free-standing ZrO2 slab (parent phase: tetragonal P42/nmc, orientation: (100), cation layers: 8), planes indexed in a 3.6 × 3.6 × 5.2 Å lattice, strained by -3% along both in-plane axes, bare surfaces by r2SCAN+rVV10 (remark: not checked against measurements; the film left that phase as it relaxed, and what it became depends on the search) → interlayer separation Δz between cation planes 1 and 2 (plane 1 at the surface, two-face average) 1.667 Å, interlayer separation Δz between cation planes 2 and 3 (plane 1 at the surface, two-face average) 2.021 Å, interlayer separation Δz between cation planes 3 and 4 (plane 1 at the surface, two-face average) 2.013 Å, interlayer separation Δz between cation planes 4 and 5 (plane 1 at the surface, two-face average) 1.953 Å
a free-standing (110) film of 5 cation layers cut from polar orthorhombic (Pmn21) HfO2, indexed on a 3.4 × 5.1 × 3.8 Å cell, with 1 HF taken up on each face per 47 Å² cell by r2SCAN+rVV10 (remark: not checked against measurements) → interlayer separation Δz between cation planes 1 and 2 (plane 1 at the surface, two-face average) 2.817 Å, interlayer separation Δz between cation planes 2 and 3 (plane 1 at the surface, two-face average) 2.847 Å
a free-standing (101) film of 3 cation layers cut from tetragonal (P42/nmc) Hf0.5Zr0.5O2, indexed on a 3.6 × 3.6 × 5.2 Å cell, Hf and Zr in alternate planes, in-plane lattice relaxed, with areas as cut, bare by r2SCAN+rVV10 (remark: not checked against measurements; the film left that phase as it relaxed, and what it became depends on the search) → interlayer separation Δz between cation planes 1 and 2 (plane 1 at the surface, two-face average) 3.030 Å